Simulation summary

According to r2SCAN+SOC, a neutral Ru-on-W antisite in RuWNbTi (space group Pmmm, orthorhombic) (supercell size: 32 atoms, reference: pure elements) has a formation energy of -1.35 eV.